## amorphous mixed oxide of indium, gallium and zinc in the atomic proportions 1:1:2, Ga atom (bonded to 4 O; 3.75 Å from the defect) at interstitial H (charge -1; as H on metal; nearest metals Zn at 1.7 Å, In at 1.9 Å, Zn at 3.2 Å, Ga at 3.3 Å and Ga at 3.3 Å)
r2SCAN results
remark: such values missed their lab check; a learned potential made the glass; usually not the lowest form at this charge
quadrupole coupling C_Q of ⁷¹Ga: 13.2 MHz
field-gradient asymmetry η: 0.87

## low-density amorphous InGaZnO₄ (4.75 g/cm³), Ga atom (bonded to 4 O; 3.00 Å from the defect) at interstitial H (charge -1; as a hydroxyl; nearest metals Zn at 2.4 Å, In at 2.7 Å, Ga at 3.0 Å, Zn at 3.4 Å and Zn at 4.0 Å)
LAK on r2SCAN geometries results
remark: such values missed their lab check; a learned potential made the glass; metals trap two of the electrons, and in HSE06 such forms are almost never as stable as charge +1; includes a lasting rearrangement of the glass
quadrupole coupling C_Q of ⁷¹Ga: -22.9 MHz

## non-crystalline Ga₂O₃, Ga atom (bonded to 4 O; 3.61 Å from the defect) at an O vacancy holding one H (charge +1; as H on metal; the missing O was bonded to 3 Ga; nearest metals Ga at 1.8 Å, Ga at 1.9 Å, Ga at 2.4 Å, Ga at 3.3 Å and Ga at 3.6 Å)
r2SCAN results
remark: such values missed their lab check; a learned potential made the glass
quadrupole coupling C_Q of ⁷¹Ga: -21.7 MHz
field-gradient asymmetry η: 0.86

## amorphous mixed oxide of indium, gallium and zinc in the atomic proportions 3:2:1, Ga atom (bonded to 4 O; 3.70 Å from the defect) at an O vacancy (charge 0; the missing O was bonded to 2 In and 2 Ga; nearest metals In at 1.9 Å, Ga at 2.2 Å, In at 2.3 Å, Ga at 2.4 Å and In at 2.9 Å)
HSE06 on r2SCAN geometries results
remark: such values missed their lab check; a learned potential made the glass
quadrupole coupling C_Q of ⁷¹Ga: 24.6 MHz

## amorphous InGaO_x (In/Ga = 1/1), Ga atom (bonded to 5 O; to 6 O without the defect; 2.19 Å from the defect) at an O vacancy (charge +2; the missing O was bonded to 1 In and 2 Ga; nearest metals In at 2.1 Å, Ga at 2.2 Å, Ga at 2.3 Å, Ga at 2.7 Å and Ga at 3.2 Å)
HSE06 on r2SCAN geometries results
remark: such values missed their lab check; a learned potential made the glass; includes a lasting rearrangement of the glass
quadrupole coupling C_Q of ⁷¹Ga: 20.6 MHz

## amorphous mixed oxide of indium, gallium and zinc in the atomic proportions 1:3:6, Ga atom (bonded to 4 O; 2.64 Å from the defect) at interstitial H (charge -1; as H on metal; nearest metals Ga at 1.7 Å, Zn at 1.8 Å, Ga at 2.2 Å, Ga at 2.6 Å and In at 3.5 Å)
r2SCAN results
remark: such values missed their lab check; a learned potential made the glass; usually not the lowest form at this charge
quadrupole coupling C_Q of ⁷¹Ga: 16.2 MHz
field-gradient asymmetry η: 0.22

## amorphous In-Ga oxide (In:Ga = 3:1), Ga atom (bonded to 4 O; 3.74 Å from the defect) at interstitial H (charge +1; as a hydroxyl; nearest metals In at 2.5 Å, In at 2.7 Å, In at 2.7 Å, In at 2.9 Å and In at 3.2 Å)
LAK on r2SCAN geometries results
remark: such values missed their lab check; a learned potential made the glass
quadrupole coupling C_Q of ⁷¹Ga: 16.3 MHz

## amorphous In-Ga-Zn oxide (In:Ga:Zn = 1:4:1), Ga atom (with a share of the trapped electrons; neighbours O at 1.91, 1.94, 2.10 and 2.25 Å; nearest metal Ga at 2.96 Å; 1.5 Å from the defect) at an O vacancy (charge 0; the missing O was bonded to 3 Ga; nearest metals Ga at 1.5 Å, Ga at 1.7 Å, Ga at 2.3 Å, Ga at 3.1 Å and Zn at 3.1 Å)
r2SCAN results
remark: such values missed their lab check; a learned potential made the glass
quadrupole coupling C_Q of ⁷¹Ga: -22.2 MHz
field-gradient asymmetry η: 0.38